Calculated properties

formula	space group	system	method	mean outward relaxation of the nearest neighbours around the defect [angstrom]	greatest distance moved by any host atom [angstrom]
La4Ir3Cu	#25	V_La⁰ (next to 4 Cu and 3 Ir), supercell of 32 atoms	r2SCAN	0.083	0.443
CuSnBi	F-43m	neutral Bi-on-Cu antisite, 24-atom cell	r2SCAN	0.234	0.248